Task: estimate the PET-MAD-S 1.6 (machine-learned potential) result for In3GaAl3N7 in Cm, no. 8.
Answer: Hill shear modulus 88.41 GPa, Young's modulus E in the Hill approximation 226.8 GPa, ν (Hill average) 0.282, empirical Vickers hardness estimate 13.35 GPa, longitudinal wave velocity of the polycrystalline aggregate 7.222 km/s and polycrystalline transverse sound velocity 3.976 km/s

Task: estimate the DFT (PBEsol) result for InSb3Se6 in P21/m.
Answer: Hill shear modulus 17.70 GPa, Young's modulus E in the Hill approximation 43.02 GPa, ν (Hill average) 0.215, longitudinal wave velocity of the polycrystalline aggregate 2.874 km/s and polycrystalline transverse sound velocity 1.732 km/s

Q: What does EAM (force field) give for Co2PtNi2 in R-3m, no. 166?
A: The Hill shear modulus is 61.67 GPa, the Young's modulus E in the Hill approximation is 165.7 GPa, the elastic stiffness constant C11 is 274.4 GPa, the elastic stiffness constant C12 is 135.2 GPa, the elastic stiffness constant C13 is 116.1 GPa and the elastic stiffness constant C33 is 299.9 GPa.

Q: What does PET-OMat-S (machine-learned potential) give for Sc4CSeS2 in I4/mmm?
A: The Hill shear modulus is 64.34 GPa, the Young's modulus E in the Hill approximation is 158.7 GPa, the elastic stiffness constant C11 is 230.7 GPa, the elastic stiffness constant C12 is 35.83 GPa, the elastic stiffness constant C13 is 38.02 GPa and the elastic stiffness constant C33 is 209.0 GPa.

Task: estimate the MACE-MPA-0 (machine-learned potential) result for Sr2CaAs2O8 in R-3m, no. 166.
Answer: Hill shear modulus 34.10 GPa, Young's modulus E in the Hill approximation 90.62 GPa, elastic stiffness constant C11 132.5 GPa, elastic stiffness constant C12 54.92 GPa, elastic stiffness constant C13 58.71 GPa and elastic stiffness constant C33 198.7 GPa

Task: estimate the DFT (PBEsol) result for Cs4Co2Se3SF2 in Cm, no. 8.
Answer: Hill shear modulus 26.61 GPa, Young's modulus E in the Hill approximation 67.91 GPa, ω_max(Γ) of the simulation cell 296.8 cm⁻¹, enthalpy of mixing ΔH_mix from the P-3m1 end members Cs2CoS2F and Cs2CoSe2F 3.851 meV atom⁻¹, ν (Hill average) 0.276 and longitudinal wave velocity of the polycrystalline aggregate 3.853 km/s

Q: What does MACE-MPA-0 (machine-learned potential) give for Sc3MnNi2 in P4/mmm, no. 123?
A: The Hill shear modulus is 36.95 GPa, the Young's modulus E in the Hill approximation is 93.83 GPa, the elastic stiffness constant C11 is 131.5 GPa, the elastic stiffness constant C12 is 50.59 GPa, the elastic stiffness constant C13 is 45.83 GPa and the elastic stiffness constant C33 is 81.82 GPa.

Q: What does MACE-MPA-0 (machine-learned potential) give for ZrNi2Sn in P63/mmc, no. 194?
A: The Hill shear modulus is 77.06 GPa, the Young's modulus E in the Hill approximation is 199.5 GPa, the elastic stiffness constant C11 is 278.2 GPa, the elastic stiffness constant C12 is 135.6 GPa, the elastic stiffness constant C13 is 87.77 GPa and the elastic stiffness constant C33 is 281.7 GPa.

Task: estimate the MACE-MPA-0 (machine-learned potential) result for NiPt3Pd8Tl4 in I4/mmm, no. 139.
Answer: Hill shear modulus 38.77 GPa, Young's modulus E in the Hill approximation 105.7 GPa, ω_max(Γ) of the simulation cell 158.7 cm⁻¹, enthalpy of mixing ΔH_mix from the P4/mmm end members PtPd2Tl and NiPd2Tl 2.904 meV atom⁻¹, ν (Hill average) 0.363 and longitudinal wave velocity of the polycrystalline aggregate 3.586 km/s

Q: What does PET-OMAD-S (machine-learned potential) give for SrPt2Si in P6222, no. 180?
A: The Hill shear modulus is 43.88 GPa, the Young's modulus E in the Hill approximation is 117.9 GPa, the elastic stiffness constant C11 is 176.7 GPa, the elastic stiffness constant C12 is 95.65 GPa, the elastic stiffness constant C13 is 102.0 GPa and the elastic stiffness constant C33 is 177.6 GPa.

Q: What does DFT (PBEsol) give for Ca2RuH6 in Fm-3m?
A: The Hill shear modulus is 44.03 GPa, the Young's modulus E in the Hill approximation is 106.6 GPa, the elastic stiffness constant C11 is 130.0 GPa, the elastic stiffness constant C12 is 27.30 GPa, the elastic stiffness constant C44 is 39.72 GPa and the ν (Hill average) is 0.211.

Q: What does PET-MAD-S 1.6 (machine-learned potential) give for Fr2AgAuCl6 in I4/mmm, no. 139?
A: The Hill shear modulus is 16.14 GPa, the Young's modulus E in the Hill approximation is 40.94 GPa, the elastic stiffness constant C11 is 54.69 GPa, the elastic stiffness constant C12 is 25.61 GPa, the elastic stiffness constant C13 is 12.58 GPa and the elastic stiffness constant C33 is 55.31 GPa.

Q: What does PET-OMAD-S (machine-learned potential) give for RbCdBiBr5Cl in P1, no. 1?
A: The Hill shear modulus is 4.30 GPa, the Young's modulus E in the Hill approximation is 11.40 GPa, the ω_max(Γ) of the simulation cell is 206.8 cm⁻¹, the enthalpy of mixing ΔH_mix from the P312 end members RbCdBiBr6 and RbCdBiCl6 is -0.633 meV atom⁻¹, the ν (Hill average) is 0.327 and the longitudinal wave velocity of the polycrystalline aggregate is 1.989 km/s.

Q: What does SevenNet-l3i5 (machine-learned potential) give for TaNb4CN4 in I4mm?
A: The Hill shear modulus is 97.27 GPa, the Young's modulus E in the Hill approximation is 261.8 GPa, the elastic stiffness constant C11 is 415.1 GPa, the elastic stiffness constant C12 is 279.7 GPa, the elastic stiffness constant C13 is 190.0 GPa and the elastic stiffness constant C33 is 406.1 GPa.

Q: What does r2SCAN meta-GGA give for ordered CaSnSe1.5S0.5 in I4/mmm, no. 139?
A: The Hill shear modulus is 30.75 GPa, the Young's modulus E in the Hill approximation is 77.67 GPa, the enthalpy of mixing ΔH_mix from the P4/mmm end members CaSnS2 and CaSnSe2 is 4.319 meV atom⁻¹, the ν (Hill average) is 0.263, the longitudinal wave velocity of the polycrystalline aggregate is 4.531 km/s and the polycrystalline transverse sound velocity is 2.570 km/s.

Task: estimate the DFT (PBEsol) result for ordered In0.8Al0.2P0.8Sb0.2 in Cm, no. 8 (remark: doubtful: it relaxed to a cell whose proportions differ from the given one's by over 8%).
Answer: Hill shear modulus 27.47 GPa, Young's modulus E in the Hill approximation 71.77 GPa, elastic stiffness constant C11 102.1 GPa, elastic stiffness constant C12 44.76 GPa, elastic stiffness constant C13 36.46 GPa and elastic stiffness constant C33 116.9 GPa